Calculated properties

## LiCuFe2Te4 in I-42m, no. 121
r2SCAN meta-GGA results
ΔEf: -0.28 eV per atom

## Y2ScOs3 in P6_3/mmc, no. 194, treated as non-magnetic
r2SCAN meta-GGA results
ΔEf: -0.26 eV per atom

## ThOF2 in I41/amd
r2SCAN+rVV10 results
ΔEf: -4.34 eV per atom
measured: ThOF2 (phase not stated): formation enthalpy -401 kcal/mol (298 K)

## TbSI in Cmcm
DFT (PBE) results
ΔEf: -1.83 eV per atom

## RaHfF6 in P3m1, no. 156
PBE0 results
ΔEf: -3.98 eV per atom

## Li4LuAs2 in R-3m
r2SCAN+rVV10 results
ΔEf: -0.91 eV per atom

## Ba2Ag3O4Br2 in I4/mmm, no. 139
r2SCAN meta-GGA results
ΔEf: -1.33 eV per atom

## Sr2MgCoO6 in Fm-3m, no. 225
r2SCAN meta-GGA results
ΔEf: -2.17 eV per atom

## YCrO3 in Pnma
r2SCAN meta-GGA results
ΔEf: -3.21 eV per atom

## Be2ThB2O7 in Pmn2_1, no. 31
HSE06 hybrid DFT results
ΔEf: -2.98 eV per atom

## KAg2NbS4 in Pma2
r2SCAN+rVV10 results
ΔEf: -0.82 eV per atom

## SrAl2Te4 in P4/nbm, no. 125
DFT (PBE) results
ΔEf: -0.85 eV per atom

## LaCo2Al3 in P6/mmm, no. 191
r2SCAN meta-GGA results
ΔEf: -0.35 eV per atom

## AgWF8 in P6_3mc, no. 186
r2SCAN+U results
ΔEf: -2.30 eV per atom

## ordered Na0.5Li0.5TaO3 in P-31m, no. 162
r2SCAN meta-GGA results
ΔEf: -2.81 eV per atom

## MgPd2Al in Fm-3m, no. 225
DFT (PBE) results
ΔEf: -0.82 eV per atom